First-principles data

PbTi₂O₅ in #59, at 3 GPa / GW (G₀W₀@PBE) / theoretical electronic band gap: 3.96 eV